Simulation summary

PbCdSnTe3(100) surface (Imm2), d_slab = 6.6 Å; HSEsol+SOC; work function Φ 4.60 eV
In2Te (P-3m1), (0001) surface, 11.0 Å film; LDA; work function Φ 4.09 eV